formula, case, method, remark, result
c-silicon, defect pair of substitutional Se and substitutional Pt (Se_Si–Pt_Si), HSE06, another spin is within 0.1 eV, μ_spin(q = 0) 2 μ_B
cubic gallium antimonide, defect pair of a Sb vacancy and Be on the Ga site (V_Sb–Be_Ga), HSE06, the host may rearrange around Be_Ga–v_Sb(-2), metastable (−1/−2) thermodynamic transition level above the valence band edge 0.46 eV; metastable (−1/−2) thermodynamic transition level below the conduction band edge 0.30 eV